Computed values

[r2SCAN+rVV10] CuI₂O₆ (space group P2₁/m, monoclinic): largest local magnetic moment (spin contribution) = 0.702 Bohr magnetons
[optPBE-vdW] francium chromium selenide (FrCrSe₂) (space group R3m, rhombohedral): largest local magnetic moment (spin contribution) = 3.065 Bohr magnetons
[HSE06] molybdenum vanadium selenide (Mo₃VSe₈) (space group P6̄m2, hexagonal): largest local magnetic moment (spin contribution) = 1.254 Bohr magnetons
[HSE12s] rubidium chromium chloride (Rb₂CrCl₄) (space group I4/mmm, tetragonal), (100) face, 9.9 Å film: largest local magnetic moment (spin contribution) = 3.642 Bohr magnetons
[HISS] Mo2V2S5Te3 (space group P3m1): largest local magnetic moment (spin contribution) = 1.408 Bohr magnetons
[PBE0] Al6C3N2 (space group R-3m), Bi-on-Al substitution (next to 3 C), 1 in every 18 substituted: largest local magnetic moment (spin contribution) = 0.000 Bohr magnetons
[HSE06] powellite (MoCaO₄), H-for-O substitution (HO), 1 in 16 (remark: doubtful: two programs disagree under PBEsol): largest local magnetic moment (spin contribution) = 0.475 Bohr magnetons
[r2SCAN+rVV10] cadmium manganese bromide (CdMn₂Br₆) (space group C2/m, monoclinic), ultrathin sheet, 1 layer: largest local magnetic moment (spin contribution) = 4.520 Bohr magnetons
[r2SCAN] scheelite-type MoEuO₄, (001) face, 11.5 Å film: largest local magnetic moment (spin contribution) = 6.695 Bohr magnetons
[HSE06] iron palladium oxide (FePd₂O₆) (space group P3̄1m, trigonal), ultrathin sheet, 2 layers: largest local magnetic moment (spin contribution) = 2.268 Bohr magnetons
[r2SCAN+rVV10] MnTl₂SiSe₄ (space group I4̄2m, tetragonal), (100) face, 7.9 Å film (remark: not the ground state): largest local magnetic moment (spin contribution) = 4.471 Bohr magnetons
[PBEsol+U] UNaKCsCl₆ (space group F4̄3m, cubic): largest local magnetic moment (spin contribution) = 2.954 Bohr magnetons
[PBEsol] indium manganese iodide (InMnI₃), (110) thin film, about 8 Å thick (on the ordered crystal's own axes) (remark: not the ground state): largest local magnetic moment (spin contribution) = 4.329 Bohr magnetons
[LDA] cobalt oxide (CoO) (space group P6₃mc, hexagonal), (112̄0) face, 8.6 Å film (remark: not the ground state): largest local magnetic moment (spin contribution) = 1.462 Bohr magnetons
[r2SCAN] cesium iron oxide (Cs₄Fe₂O₅) (space group C2/c, monoclinic) (remark: not the ground state): largest local magnetic moment (spin contribution) = 3.729 Bohr magnetons
[HSE06] two-layer pseudowollastonite (CaSiO3) (space group C2/c), Zr substituting for Ca (site 2 of 2), 1 in 6 (remark: doubtful: two programs disagree under PBEsol): largest local magnetic moment (spin contribution) = 1.077 Bohr magnetons